First-principles data

Compound	Case	Theory	Remark	Clean-wall barrier for an equal wall area [eV]
N-site vacancy defect within a 180° ferroelectric domain wall lying in the (11-20) plane of wurtzite GaN	armchair inversion domain wall, charge state q = +1, areal defect density 1/(114 Å²), flat-wall motion	r2SCAN+rVV10	not checked against measurements	2.263
180° domain wall on (010) in ferroelectric orthorhombic Pca2_1 Hf0.5Zr0.5O2 with P substituted for Hf at the wall	wall: locally Pbca with tetragonal pattern reversed and polar layers in register, cation order: alternating planes along c, charge: +1, defect position: (0, 0, 0) in nonpolar parent cell, wall area per defect: 53 Å², wall motion: O crosses cation plane	r2SCAN+rVV10	not checked against measurements	0.743
vacancy of O at the head-to-tail 90° domain wall on (011) in polar orthorhombic (Pca21) Hf0.5Zr0.5O2	a twin that exchanges b and c, by the operation (a,c,b), cations ordered in planes that alternate along a, charge 0, defect at (0.25, 0.75, 0.75) of the non-polar parent's cell, 3-fold O site, one defect per 75 Å² of wall, wall moving with oxygen staying in its cation tetrahedron	PBEsol on r2SCAN+rVV10 geometries	not checked against measurements	0.068